Computed values

Formula; Symmetry; Method; Free-carrier plasma energy without interband screening [eV]; Lowest bare plasma energy over all polarisations [eV]; Lowest plasmon frequency [eV]; Absorptance averaged over the solar spectrum in the opaque limit [%]; Luminous transmittance of a 10 nm thick film [%]; Width of the energy range where the principal components of Re ε differ in sign [eV]
Sr2ZnGa4Al3; P-4m2; r2SCAN meta-GGA; 4.51; 2.35; 12.89; 41; 16; 0.15